Calculated properties

r²SCAN predicts that the F-Lu pair (F$_\text{O}$–Lu$_\text{Hf}$) in monoclinic hafnium dioxide (lowest-energy configuration for each charge state) (remark: one charge would lose its carrier to a band; not checked against measurements) has a (0/1-) charge transition level above the VBM of 4.80 eV, a pressure coefficient of the energy separation from the VBM up to the (0/-1) level of 19 meV/GPa and a pressure coefficient of E$_{C}$ − ε(0/-1) of -14 meV/GPa.